Computed values

We ran r2SCAN on CaInMg (space group #62) and found that its elastic constant (C44) is 36.4 GPa, its elastic constant (C55) is 13.4 GPa and its elastic constant (C66) is 23.1 GPa.